Simulation summary

KPrCdSe3 (Cmcm) by GGA-PBEsol => net magnetic moment 0.33 μB/atom